formula & symmetry & system & functional & remark & result \\
\hline
initially bare monoclinic ZrO2(-111), after replacing 1.5 O per nm² by 2 Br each & - & 1.33 nm² cell & rev-vdW-DF2//r2SCAN+rVV10 & - & shift of the vacuum level from the unmodified surface (against the potential deep in the slab) 0.69 eV \\
hexagonal Ru & P63/mmc & unsupported 2.35-nm-thick nanosheet with (10-10) faces, made, 20 atomic planes, both surfaces ending in Ru 0.78 Å above the adjacent plane as cut & RPBE on rescaled r2SCAN geometries & functionals differ widely on its moments & density of states at the Fermi level 0.976 states/(eV atom) \\
an O vacancy in amorphous InGaZnO4 & - & 168-atom sample no. 7, Fermi level at the conduction band minimum, against ½O2 & DD-PBE0 & a learned potential made the glass; not checked against measurements; corrected for the glass's own relaxation & lowest formation energy plus long-range migration barrier (charge +2) 4.21 eV \\
methylated amorphous SiO2 (a model of SiOCH), with 2.8 Si-CH3 and 1.4 OH per nm² & - & reaction O-H* + HfCp(OMe)3 → O-Hf(C5H5)(OMe)2* + MeOH (HfCp(OMe)3 = (cyclopentadienyl)trimethoxohafnium), 1.45 nm² cell, gas at 10 Pa & transition-state theory on optB88-vdW//r2SCAN+rVV10 & r2SCAN+rVV10 missed its lab check on sticking probabilities; one patch of a glass that a learned potential made; the slab may have a lower form & Arrhenius activation energy of the reaction from the adsorbed state (250 °C) 0.10 eV; log10 of the rate constant of the reaction from the adsorbed state in s⁻¹ (250 °C) 12.1; log10 of the reverse rate constant in s⁻¹ (250 °C) 8.9; log10 of the reaction probability per collision (250 °C) 0.0 \\
clean molybdenum (110) surface & - & reaction [C5H7O2]* + Ru(EtCp)2 → EtCp* + [C5H7O2]Ru(EtCp)* (Ru(EtCp)2 = bis(ethylcyclopentadienyl)ruthenium) at a full inhibitor layer of acetylacetone (enol) (bound by Hacac → C5H7O2* + ½ H2; 3.3 per nm²), 1.54 nm² surface unit cell & rev-vdW-DF2//r2SCAN+rVV10 & not checked against measurements; from a constrained structure, not a true saddle & transition-state energy (relative to the separated reactants) 4.99 eV; activation barrier (from the adsorbed state) 5.56 eV \\
zircon (O4SiZr) & - & P atom occupying a Zr lattice site & DFT-r2SCAN & - & Bader charge of the P atom (defect charge +1) 3.75 e; Bader charge of the P atom (defect charge -1) 2.28 e; Bader charge of the P atom (defect charge -2) 1.48 e; Bader charge of the P atom (defect charge -3) 0.91 e \\
H2 adsorbed on Rh(211) precovered with 2.2 (Cp) per nm² & - & 1.78 nm² cell & RPBE//rev-vdW-DF2 & the same calculation in rev-vdW-DF2 missed its lab check on clean surfaces; the layer rearranges into a higher form than its reference, and a lower one may exist; it may split as it lands & adsorption energy (negative if bound) 0.00 eV \\
[CoCl6]³⁻ in aqueous solution & - & octahedral, S = 0 & B3LYP-D4/C-PCM with no outer waters & a closed shell was kept, though an open one is lower & bond length from Co to Cl 2.336 Å \\
4H-SiC(11-20) with H on all other sites & - & reaction SiHCl3(g) → SiCl3* + H* (dissociative adsorption; SiCl3 goes to the Si atom and H to the C atom) at two bonded surface atoms (bare Si and bare C), surface cell area 1.07 nm² & r2SCAN+rVV10 & not checked against measurements & adsorption energy before reaction (negative if bound) -0.51 eV; reaction energy (from the separated reactants to the product) -2.94 eV \\
Ga DB backed by three N atoms near the interface of Si3N4 with the polar faces of Al0.25Ga0.75N & - & 0.6 Å into the Al0.25Ga0.75N from interface 1, the metal face, (0001), of Al0.25Ga0.75N against Si3N4, total charge 0, reaction: among the atoms of Ga• + HF, a step that breaks Al-H and N-H and forms H-H & r2SCAN+rVV10 & one path at one site in one model; a carrier stays in the bands, so the reacting atoms have another charge; not checked against measurements & reaction energy (final less initial state) 0.89 eV \\
InGaZnO4 (R3m) with Lu on 25% of the Ga sites (3.1×10²¹ cm⁻³) & - & crystal with Ga and Zn in separate layers, periodic array of neutral dopants, at the undoped r2SCAN lattice, no spin-orbit coupling & DFT-r2SCAN & not checked against measurements & shift of the valence band edge on doping (aligned at the host's cores) 0.010 eV; spectral weight kept by the valence band edge 96 %; share of the valence band edge on Lu 0.7 %; shift of the conduction band edge on doping (aligned at the host's cores) 0.182 eV; spectral weight kept by the conduction band edge 93 %; share of the conduction band edge on Lu 2.7 % \\
the aqueous cleavage of the Si-O bond of SiF3-OH by acid hydrolysis with H3O⁺ & - & 3 further explicit waters, etchant at 1 mol/L, associative path & r2SCAN-D4/SMD//B3LYP-D4 & this method missed its lab check; probably too high, as the hydronium must stay beside the bond & Gibbs energy barrier at 25 °C (largest rise from the reactants or any minimum reached first) 60.7 kJ/mol; log10 of the Eyring rate per bond in s⁻¹ (25 °C, 1 mol/L of etchant) 2.2 \\
gas-phase dissociative ionization e⁻ + AlMe3(OMe2) → AlMe2(OMe2)⁺ + CH3 + 2 e⁻ & - & - & PBE0-D3(BJ)//ωB97X-D3(BJ) & not checked against measurements & thermochemical threshold energy at 0 K 8.26 eV \\
SiGe (F-43m) with B replacing 0.926% of the Si atoms (2.2×10²⁰ cm⁻³) & - & chemically ordered alloy, periodic neutral impurities, r2SCAN lattice of the undoped host, spin-orbit coupling neglected & LAK on r2SCAN geometries & not checked against measurements & Fermi level below the valence band edge (undoped host with as many holes in jellium) 0.134 eV \\
cubic Ge & Fd-3m & Ge-site O at the (111) ESF, charge state 0 & r2SCAN (VASP) & not checked against measurements & segregation energy (on the site nearest the fault plane, negative if bound) -0.065 eV; segregation energy (on the lowest site near the fault, negative if bound) -0.086 eV; change in the fault energy per 1% of sites (estimated for a dilute random solution) -7.1 mJ/m² \\
Ir(CH2CHCH2) adsorbed on Ir(211) & - & - & rev-vdW-DF2 & - & shortest bond from adsorbate Ir to surface Ir 2.55 Å; shortest bond from adsorbate C to surface Ir 2.13 Å; longest Ir-C bond length within the adsorbate 2.17 Å; longest C-H bond length within the adsorbate 1.10 Å; longest C-C bond length within the adsorbate 1.48 Å \\